## Tl2TiFCl4 (P4/mmm), S_Cl, 1-in-16 replacement
r2SCAN meta-GGA results
remark: doubtful
computed widest band gap in the vicinity of the Fermi level: 1.312 eV

## UAuSn(11-20) (P6_3/mmc), 5.0 Å slab
PBEsol+SOC results
remark: doubtful: the cells may be in different spin or electronic states, so their differences needn't come from the stated change
D(E) averaged from about 0.2 eV below to about 0.2 eV above EF: 1.526 states/eV per atom
maximum site-projected spin moment: 2.574 μ_B
maximum on-site orbital magnetic moment (absolute value): 1.615 μ_B